Simulation summary

amorphous Al0.6Si0.4O1.7 on GaN
functional: dielectric-dependent PBE0
remark: a learned potential made the glass
calculated band-gap energy of the gate insulator: 8.139 eV

WS2/SnSb2Te4 bilayer
functional: HSE06 with r²SCAN's spin-orbit shift
calculated energy gap of the bottom layer: 0.585 eV
calculated energy gap of the top layer: 2.044 eV

Ta5Sb4 on AlGaAs2(110)
functional: r²SCAN
energy per unit interface area: 1.21 J/m^2

Ni5Ga3/GaN(10-10) contact
functional: r²SCAN
energy per unit interface area: 1.46 J/m^2

ferroelectric orthorhombic ZrO2(100) covered by rhombohedral IrF3(01-12)
functional: r²SCAN+rVV10
W_sep: 2.37 J/m^2
shortest interatomic distance across the interface: 2.03 Å
interface dipole (ID): 1.04 eV

F-43m GaSb(100) on F-43m AlSb(100), fit 2
functional: r²SCAN+rVV10
remark: this method missed its lab check
conduction band lineup (film measured from the substrate): -0.48 eV
experiment: the interface of GaSb with AlSb: conduction band offset 0.487 eV (AlSb's edge is the higher, 300 K)

orthorhombic PbO(100) covered by InSe(0001) [P6_3/mmc]
functional: r²SCAN+rVV10
W_sep: 0.28 J/m^2
shortest interatomic distance across the interface: 3.75 Å
interface dipole (ID): 0.24 eV

P42/nmc ZrO2(100) on P63mc GaN(11-20)
functional: r²SCAN+rVV10 with HSE06 band edges
valence band lineup (film measured from the substrate): -1.99 eV
conduction band lineup (film measured from the substrate): 0.50 eV
experiment: the interface of GaN with ZrO2: valence band offset 1 eV (GaN's edge is the higher, film, ZrO2 by atomic layer deposition, XPS), conduction band offset 1.2 eV (ZrO2's edge is the higher, film, ZrO2 by atomic layer deposition, XPS)

α-Ge3N4(10-10) covered by tetragonal SrS2(112)
functional: r²SCAN+rVV10
W_sep: 1.71 J/m^2
shortest interatomic distance across the interface: 2.30 Å
interface dipole (ID): -1.16 eV

rhombohedral MoS2(0001) covered by AuCu3-type TmIn3(111)
functional: r²SCAN+rVV10
shortest interatomic distance across the interface: 2.87 Å
interface dipole (ID): -0.55 eV

Te substituting for As or P at the In0.5Ga0.5P/GaAs(001) interface, 0.78×10¹⁴ per cm²
functional: r²SCAN
interface segregation energy with respect to a bulk-like site in GaAs: -0.03 eV
interface segregation energy with respect to a bulk-like site in In0.5Ga0.5P: -0.01 eV

c-BN(110) covered by trigonal ZrTe2(0001)
functional: r²SCAN+rVV10
shortest interatomic distance across the interface: 3.39 Å
interface dipole (ID): -0.17 eV